Calculated properties

formula  space group  case  theory  calculated band gap [eV]
ZrTi3N4  Pm-3m  -  revPBE  0.0
Cu2InGaO4  P-6m2  -0.75% uniaxial strain along [0001]  BLYP+D3(BJ)  0.4